{"compound": "Al3 O6 Sc1", "space_group": "R3", "method": "mBJ", "calculated band gap [eV]": 6.51}
{"compound": "Fe1 Mn1 O6 Sb2", "space_group": "R3", "system": "under uniaxial strain of +3% in the [0001] direction, other dimensions fixed", "method": "PBEsol", "calculated band gap [eV]": 0.00}
{"compound": "cubic perovskite RbZnF3", "system": "biaxial ε∥ = +1%, (111) plane", "method": "GW (G0W0@PBE)", "calculated band gap [eV]": 6.76}
{"compound": "Ba1 O4 W1", "space_group": "I4_1/a", "system": "constrained to the SrWO4 lattice", "method": "r²SCAN", "calculated band gap [eV]": 5.08}
{"compound": "ordered Ge0.375Si0.625", "space_group": "Cm", "system": "-0.75% strain applied along the [100] axis", "method": "PBE0@PBE", "calculated band gap [eV]": 1.61}
{"compound": "ordered Hf0.5Ti0.5B", "space_group": "P2_1/m", "system": "biaxial ε∥ = -0.5%, (001) plane", "method": "PBE", "calculated band gap [eV]": 0.00}
{"compound": "C1 Ge1", "space_group": "P3m1", "method": "GFN1-xTB (tight binding)", "calculated band gap [eV]": 3.02}
{"compound": "O8 Ti2 V1 W1", "space_group": "Cmmm", "method": "HSE06", "remark": "not the ground state", "calculated band gap [eV]": 0.00}
{"compound": "ordered Mg0.4Zn0.6Se", "space_group": "R3m", "method": "PBE", "calculated band gap [eV]": 1.46}
{"compound": "Ni1 O1", "system": "sheet, under an in-plane biaxial strain of +0.75%", "method": "HSE03", "remark": "doubtful: the run may have ended in a false, metastable or unconverged electronic or spin state", "calculated band gap [eV]": 0.00}
{"compound": "ordered Ga0.5Al0.5As", "space_group": "P3m1", "system": "biaxial ε∥ = -1.5%, (0001) plane", "method": "HSE06@PBE", "calculated band gap [eV]": 1.62}
{"compound": "rutile HfO2", "space_group": "P4_2/mnm", "method": "GW (G0W0@PBE)", "calculated band gap [eV]": 5.49, "lab value": "HfO2 (phase not stated): band gap 5.93 eV"}
{"compound": "O8 Sr3 Tc2", "space_group": "R-3m", "method": "PBEsol", "calculated band gap [eV]": 0.00}
{"compound": "L10 PtZn", "method": "MS2", "calculated band gap [eV]": 0.00}
{"compound": "Ge2Ga2Te5", "space_group": "P-3m1", "system": "+1.6% biaxial strain in the (0001) plane, other dimensions held", "method": "LDA", "calculated band gap [eV]": 0.00}
{"compound": "Bi1 S3 Sb1", "system": "sheet, under an in-plane biaxial strain of +1.6%", "method": "HSE06@PBE", "calculated band gap [eV]": 1.26}
{"compound": "Ti6ZnSn", "space_group": "P-6m2", "method": "HSE06", "calculated band gap [eV]": 0.00}
{"compound": "Ce1 La1 Se2 Ta2", "space_group": "P4mm", "method": "PBE", "calculated band gap [eV]": 0.00}
{"compound": "Mo1 S4 Sn1", "space_group": "P2/m", "method": "vdW-DF", "calculated band gap [eV]": 0.00}
{"compound": "Na2HCl", "space_group": "R-3m", "system": "-1.6% biaxial strain in the (0001) plane", "method": "PBE0@PBE", "calculated band gap [eV]": 5.88}
{"compound": "BaSrBi", "space_group": "Imm2", "method": "PW91", "calculated band gap [eV]": 0.00}
{"compound": "ordered Hf0.5Ti0.5S2", "space_group": "I-4m2", "system": "pressure: 5 GPa", "method": "PBE", "calculated band gap [eV]": 0.00}
{"compound": "ordered Mg0.5Hg0.5Se", "space_group": "P-4m2", "method": "PBEsol", "remark": "doubtful", "calculated band gap [eV]": 0.54}
{"compound": "MgSnGe2O4", "space_group": "I4mm", "system": "at 1 GPa", "method": "r2SCAN0", "calculated band gap [eV]": 2.50}